{"formula": "CaLa3Pt8 intermetallic", "sg": "R3m", "xc": "r2SCAN", "electronic density of states at the Fermi level N(EF) [per eV per atom]": 0.52}
{"formula": "Ti3Cu2Al intermetallic", "sg": "P4/mmm", "xc": "r2SCAN", "magnetization M [Bohr magnetons per atom]": 0.1}